First-principles data

Within r2SCAN+rVV10, cubic SrF2(110) on a rhombohedral Ba3As2O8(01-12) substrate is found to have a work of separation per unit area of 0.965 J m⁻², a shortest film–substrate distance of 2.37 Å and an interface dipole of -0.550 eV.
Within r2SCAN+rVV10, fcc Cu(110) on a rhombohedral Al2O3(01-12) substrate (remark: this method failed a lab check: work of separation) is found to have a work of separation per unit area of 1.28 J m⁻².
Within r2SCAN+rVV10, cubic NaCl(100) on a K2NiF4-type Ba2ZrS4(001) substrate is found to have a work of separation per unit area of 0.334 J m⁻², a shortest film–substrate distance of 2.81 Å and an interface dipole of -0.156 eV.
B1 KI(100) on a monoclinic HfZrO4(001) [ferroelectric hafnia (100)] substrate was studied in r2SCAN+rVV10, where its work of separation per unit area equals 0.450 J m⁻², its shortest film–substrate distance equals 2.84 Å and its interface dipole equals -1.27 eV.